Computed values

| Compound | Space group | System | Theory | Mean radial shift ⟨Δr⟩ of the defect's first neighbours (negative if inward) [angstrom] | Largest displacement magnitude among host-lattice atoms [angstrom] |
|---|---|---|---|---|---|
| zinc blende SnC | F-43m | neutral Va_Sn, 32-atom host supercell | DFT (PBE) | 0.225 | 0.225 |